Computed values

[MACE-MPA-0 (machine-learned potential)] BaAg2S2 (P-3m1, trigonal), (10-10)-plane biaxial strain: +3%: strain-induced change in total energy = 11.99 meV atom⁻¹, average in-plane stress (tensile positive) = 2.517 GPa
[MACE-MPA-0 (machine-learned potential)] AuTe2I (Pmma, orthorhombic), (010)-plane biaxial strain: -1.5%: strain-induced change in total energy = 1.541 meV atom⁻¹, average in-plane stress (tensile positive) = -0.505 GPa
[DFT (LDA)] Ti2AgCu (P4mm), +1.5% biaxial strain in the (001) plane (remark: doubtful: it includes the strain energy of another functional's geometry): strain-induced change in total energy = 11.51 meV atom⁻¹
[MACE-MPA-0 (machine-learned potential)] Ir4CoCu4Al7 (Cmm2, orthorhombic), (100)-plane biaxial strain: -1.5%: strain-induced change in total energy = 6.504 meV atom⁻¹, average in-plane stress (tensile positive) = -5.241 GPa
[PET-MAD-S 1.6 (machine-learned potential)] Mo2Ru2CP3 (P3m1, trigonal), (0001)-plane biaxial strain: +1.5%: strain-induced change in total energy = 5.153 meV atom⁻¹, average in-plane stress (tensile positive) = 3.818 GPa
[SevenNet-l3i5 (machine-learned potential)] Cu2NiSnS4 (I-4, tetragonal), (001)-plane biaxial strain: -0.75%: strain-induced change in total energy = 0.346 meV atom⁻¹, average in-plane stress (tensile positive) = -0.384 GPa
[r2SCAN+rVV10] SnPtS4 (P-3m1, trigonal), (0001)-plane biaxial strain: +1%: strain-induced change in total energy = 2.467 meV atom⁻¹, average in-plane stress (tensile positive) = 1.869 GPa
[rigid-ion Morse (force field)] rutile-type ZrO2, (100)-plane biaxial strain: +2.4%: strain-induced change in total energy = 14.06 meV atom⁻¹, average in-plane stress (tensile positive) = 7.241 GPa
[PET-OMAD-S (machine-learned potential)] BaSrTi2O6 (Fm-3m), -4.5% biaxial strain in the (001) plane: strain-induced change in total energy = 62.59 meV atom⁻¹, average in-plane stress (tensile positive) = -20.24 GPa
[DFT-r2SCAN] VCoSi (F-43m, cubic), +3% biaxial strain parallel to (001), zero out-of-plane strain: strain-induced change in total energy = 33.12 meV atom⁻¹, average in-plane stress (tensile positive) = 12.71 GPa
[DFT-PBEsol] SnSiS2Se2, sheet, +1.5% biaxial strain in its plane: strain-induced change in total energy = 4.985 meV atom⁻¹, mean normal membrane stress (tension positive) = 1.500 N/m
[PET-MAD-S 1.6 (machine-learned potential)] Si2CGe (Pmm2, orthorhombic), +2.25% [100]/[001] shear strain: strain-induced change in total energy = 2.688 meV atom⁻¹, shear component of the stress tensor = 2.387 GPa
[DFT-PBEsol] rutile HfO2, uniaxially strained by +3.6% along [100]: strain-induced change in total energy = 6.690 meV atom⁻¹, uniaxial stress (+ tensile, − compressive) = 5.090 GPa
[MACE-MPA-0 (machine-learned potential)] CoCu3Al3 (R3m, rhombohedral), (0001)-plane biaxial strain: -1.2%: strain-induced change in total energy = 2.572 meV atom⁻¹, average in-plane stress (tensile positive) = -2.736 GPa
[MACE-MPA-0 (machine-learned potential)] ordered AlP0.875As0.125 (Pmm2, orthorhombic), uniaxially strained by -1% along [010]: strain-induced change in total energy = 0.762 meV atom⁻¹, uniaxial stress (+ tensile, − compressive) = -1.181 GPa
[DFT-PBE] Ta2NbN3 (P-6, hexagonal), (10-10)-plane biaxial strain: -0.75%: strain-induced change in total energy = 2.547 meV atom⁻¹, average in-plane stress (tensile positive) = -4.551 GPa
[Tersoff (force field)] 24R-SiC (R3m, rhombohedral), uniaxially strained by +1.2% along [1-100]: strain-induced change in total energy = 2.074 meV atom⁻¹, uniaxial stress (+ tensile, − compressive) = 5.337 GPa
[DFT-PBE] ScGa2AlO6 (R3), -3% biaxial strain in the (0001) plane (remark: doubtful): strain-induced change in total energy = 26.48 meV atom⁻¹
[rigid-ion Morse (force field)] alpha-quartz GeO2 (P3221), +1% biaxial strain in the (0001) plane: strain-induced change in total energy = 0.357 meV atom⁻¹, average in-plane stress (tensile positive) = 0.337 GPa
[PET-MAD-S 1.6 (machine-learned potential)] cubic perovskite LaAlO3, (001)-plane biaxial strain: -1.5%: strain-induced change in total energy = 6.030 meV atom⁻¹, average in-plane stress (tensile positive) = -6.187 GPa
[PET-OMat-S (machine-learned potential)] EuPbTe2 (R-3m, rhombohedral), uniaxially strained by -0.8% along [0001]: strain-induced change in total energy = 0.224 meV atom⁻¹, uniaxial stress (+ tensile, − compressive) = -0.250 GPa
[DFT-PBEsol] La3Sc2N5 (C2/m, monoclinic), (001)-plane biaxial strain: +1%: strain-induced change in total energy = 2.556 meV atom⁻¹, average in-plane stress (tensile positive) = 2.764 GPa
[MACE-MPA-0+D3(BJ) (machine-learned potential)] Ca2TiPtO6 (C2/m, monoclinic), (010)-plane biaxial strain: +0.5%: strain-induced change in total energy = 0.661 meV atom⁻¹, average in-plane stress (tensile positive) = 1.863 GPa
[DFT-PBE] Si4Ge3C (P-43m, cubic), (001)-plane biaxial strain: +3% (remark: doubtful: it includes the strain energy of another functional's geometry): strain-induced change in total energy = -1.387 meV atom⁻¹